monoclinic ZrO2 (P21/c), interstitial Zr, charge +3, spin 1/2, about C1 symmetry, nucleus: Zr with 7 O at 2.01 to 2.26 Å, 2.96 Å from the atom with the most spin by HSE06 (remark: hardly checked against measurements for such a metal; much of the isotropic part may be the PAW potential's error; the isotropic part is numerically unsure by about 3 MHz; the orbital term is left out, and may be large; the isotropic part lacks core polarization) -> isotropic ⁹¹Zr hyperfine coupling a 4.85 MHz
HfZrO4 (Pc, monoclinic), O vacancy adjacent to Zr-site Al (V_O–Al_Zr), polar orthorhombic phase, Hf and Zr in alternate (001) planes, charge +2, spin 1/2, on the O site with 2 Hf and 2 Zr at a mean 2.19 Å, about C1 symmetry, nucleus: Zr with 7 O at 2.04 to 2.29 Å, 3.69 Å from the atom with the most spin by PBEsol on HSE06 geometries (remark: the isotropic part is numerically unsure by about 3 MHz; the isotropic part lacks core polarization) -> isotropic ⁹¹Zr hyperfine coupling a 4.43 MHz